Computed values

Task: estimate the r²SCAN result for W2GaC (R3m).
Answer: min. optical phonon freq. at Γ (imag. as negative) 84.16 1/cm

Q: What does SevenNet-0+D3(BJ) (machine-learned potential) give for the cesium potassium silver telluride CsKAg2Te2 (P-3m1, no. 164)?
A: The bulk modulus K is 23 GPa.

Task: estimate the HSEsol result for TlSbTeO6 (P312, no. 149) ((0001)-plane biaxial strain: +1%).
Answer: calculated energy gap 2.67 eV

Q: What does r²SCAN give for Ga2AlPAs2 (I-4m2)?
A: The volume per atom is 21.9 Å3/atom.

Q: What does GGA-PBEsol give for K4SiGeP4 (I222, no. 23) (-2% axial strain in the [001] direction)?
A: The strain-induced change in total energy is 1.462 meV/atom and the applied uniaxial stress (σ > 0 for tension) is -0.877 GPa.

Q: What does HSE06 give for Sn2Pb3S4Se (R3m, no. 160) (+1.6% equibiaxial strain in (0001), other strain components zero)?
A: The calculated energy gap is 0.50 eV.

Q: What does PET-MAD-S 1.6 (machine-learned potential) give for VTa2Si2C5 (P3m1, no. 156)?
A: The formation energy per atom is -0.13 eV atom⁻¹.

Task: estimate the HSE06 result for CdZn4Te5 (R3m).
Answer: volume per atom 30.2 Å3/atom

Task: estimate the r²SCAN result for RbAsH2 (Cm, no. 8) (constrained to the CsAsH2 lattice) (remark: without LO-TO splitting).
Answer: highest optical phonon frequency at Γ 2143 1/cm

Q: What does LAK give for the Fe-Pd-Pt compound Fe2PdPt (I-4m2, no. 119)?
A: The density of states N(E) averaged over approximately EF ± 0.4 eV is 0.677 states/eV per atom, the degree of spin polarisation around EF is -66.89 % and the largest atomic spin magnetic moment is 3.317 μB.

Task: estimate the PBEsol+SOC result for the Mn-Al compound MnAl (P4/mmm, no. 123).
Answer: density of states N(E) averaged over approximately EF ± 0.2 eV 0.996 states/eV per atom, largest atomic spin magnetic moment 1.820 μB and maximum absolute site-resolved orbital moment m_orb 0.034 μB
Measurements on MnAl (τ, P4/mmm) find an ordered moment of 1.94 μB (for Mn).

Q: What does PBE0 give for CdBeZn2O4 (I-42m) (remark: without LO-TO splitting)?
A: The highest optical phonon frequency at Γ is 664 1/cm.

Q: What does r²SCAN give for AuCu3-type Tl3Y (Pm-3m, no. 221)?
A: The bulk modulus K is 54 GPa.

Q: What does GGA-PBEsol give for the platinum nickel selenide PtNi3Se6 (R3, no. 146)?
A: The bulk modulus K is 115 GPa.

Task: estimate the HSE06+D3 result for AlBr2 (C2/m) (on the lattice of GaBr2).
Answer: calculated minimum direct band gap 4.533 eV

Task: estimate the r²SCAN result for Ag2GeMoN4 (I-4) (on the lattice of Na2GeMoN4).
Answer: calculated minimum direct band gap 1.292 eV

Task: estimate the SCAN+rVV10 result for MgSc2SiO6 (R-3).
Answer: formation energy per atom -3.45 eV atom⁻¹

Q: What does SOGGA give for BiHgKBr3Cl3 (P1, no. 1) (remark: doubtful: it includes the strain energy of another functional's geometry)?
A: The formation energy per atom is -1.05 eV atom⁻¹.

Q: What does MACE-MPA-0+D3(BJ) (machine-learned potential) give for the magnesium vanadium oxide MgVO2 (C2/m, no. 12) (+1% axial strain in the [100] direction)?
A: The highest Γ-point phonon frequency of the simulation cell is 477.5 1/cm, the strain-induced change in total energy is 0.640 meV/atom and the applied uniaxial stress (σ > 0 for tension) is 1.987 GPa.

Q: What does LDA give for the Mg-Y-Au-Ag compound MgYAuAg (F-43m, no. 216)?
A: The formation energy per atom is -0.59 eV atom⁻¹.

Q: What does BEEF-vdW give for the magnesium bismuth oxide MgBiO3 (R-3, no. 148)?
A: The min. optical phonon freq. at Γ (imag. as negative) is 94.99 1/cm.

Q: What does GGA-PBEsol give for K2Li2PtO4 (C2/m) (+1% uniaxial strain along [001])?
A: The volume per atom is 12.0 Å3/atom.

Q: What does SCAN give for SiTe (Cmc2_1, no. 36)?
A: The calculated energy gap is 0.68 eV.
Experimentally, SiTe (amorphous) has an optical gap of 1.24 eV (mobility edge to mobility edge transition, pump-probe reflectivity).

Q: What does MEAM (force field) give for the Co-Ni compound CoNi5 (P4/mmm, no. 123) (+1.6% axial strain in the [110] direction) (remark: without LO-TO splitting)?
A: The highest optical phonon frequency at Γ is 318 1/cm.

Q: What does rVV10 give for Cu2TeI6 (R-3, no. 148)?
A: The bulk modulus K is 20 GPa.

Q: What does r²SCAN+rVV10 give for the strontium magnesium antimonide Sr2MgSb2 (Cmc2_1, no. 36)?
A: The electron effective mass is 0.30 m₀.

Task: estimate the MACE-MPA-0 (machine-learned potential) result for the Ag-Zn-Al compound Ag4Zn2Al (I4/mmm, no. 139) (remark: doubtful: it relaxed to a cell whose proportions differ from the given one's by over 8%).
Answer: C44 43.58 GPa, Poisson's ratio (Voigt–Reuss–Hill average) 0.377, longitudinal sound speed in the polycrystalline material 3.624 km/s, polycrystalline transverse sound velocity 1.612 km/s and ΘD (elastic) 207.6 K

Q: What does r²SCAN+rVV10 give for the hafnium iridium silicide HfIr2Si2 (I4/mmm, no. 139)?
A: The density of states N(E) averaged over approximately EF ± 0.2 eV is 0.294 states/eV per atom.

Q: What does DSH give for the indium gallium zinc oxide InGaZnO4 (R3m, no. 160)?
A: The calculated minimum direct band gap is 4.348 eV.
Experimentally, InGaZnO4 (R-3m) has a band gap of 3.5 eV (single crystal).

Task: estimate the r²SCAN+D3(BJ) result for B2AsP (Cm, no. 8).
Answer: total (electronic + ionic) dielectric constant 9.0

Q: What does HSE06 give for Zn7Se4S2Te (Cm, no. 8)?
A: The lattice parameter a is 28.73 Å, the b-axis length is 4.023 Å, the length of lattice vector c is 5.672 Å, the mass per unit volume is 4.988 g/cc, the mean nearest-neighbour (NN) spacing is 2.417 Å and the lattice angle β of the conventional cell is 101.4 °.

Q: What does GGA-PBEsol give for the Fe-Ru-Pt compound FeRu3Pt8 (C2/m, no. 12) (remark: not the ground state; doubtful)?
A: The density of states N(E) averaged over approximately EF ± 0.4 eV is 1.124 states/eV per atom and the formation energy referenced to the I4/mmm phases of RuPt2 and FePt2 is 2.107 meV/atom.